1. tetragonal Fe3CoNi2 [P4/mmm]: r2SCAN bulk modulus 199 GPa
2. MnP-type PtGe [Pnma], -1.5% biaxial strain in the (100) plane: r2SCAN density of states within about 0.2 eV of the Fermi level 0.226 states/eV per atom, energy relative to the unstrained cell 4.676 meV/atom, mean in-plane stress, positive in tension -3.231 GPa
3. hexagonal YAgO2 [P63/mmc]: CHGNet 0.3.0 (machine-learned potential) volume 17.0 Å³/atom
4. Mo3NbN4 [I4/mmm]: HISS volume 9.9 Å³/atom
5. Hf2InN [P63/mmc]: WC density of states within about 0.2 eV of the Fermi level 0.359 states/eV per atom
6. MnAlPb [I4mm]: HSE06 (remark: doubtful: it relaxed to a cell whose proportions differ from the given one's by over 8%) density of states within about 0.2 eV of the Fermi level 0.395 states/eV per atom, spin polarisation near the Fermi level -0.54 %, largest spin moment on one atom 4.304 μB
7. monoclinic Rb2YBiS4 [P2/m], at 4 GPa: r2SCAN lowest optical phonon at the zone centre (negative if imaginary) 58.27 cm⁻¹
8. trigonal RuCoNiAl3 [P3m1]: SCAN volume 11.9 Å³/atom
9. rhombohedral ordered CdS0.2Se0.4Te0.4 [R3m]: r2SCAN density of states within about 0.2 eV of the Fermi level 0.160 states/eV per atom
10. monoclinic InGaAl2N3P [Pm]: r2SCAN lowest optical phonon at the zone centre (negative if imaginary) 50.80 cm⁻¹
11. hexagonal BaCdOSe [P63mc], +0.75% biaxial strain in the (0001) plane: r2SCAN+D4 energy relative to the unstrained cell 0.844 meV/atom, mean in-plane stress, positive in tension 0.715 GPa
12. Sn3Si5GeC3 [Cm], +1.5% biaxial strain in the (001) plane: HSE06 volume 18.6 Å³/atom
13. GeSi2 [Imma], at 4 GPa: GFN1-xTB (tight binding) volume 21.7 Å³/atom
14. rhombohedral CsYSTe [R3m]: TM formation energy -1.70 eV/atom
15. hexagonal BaPbSe2 [P63/mmc]: SG4 bulk modulus 45 GPa
16. cubic Mg6TlGaN [F-43m]: HSE06 theoretical band gap 0.00 eV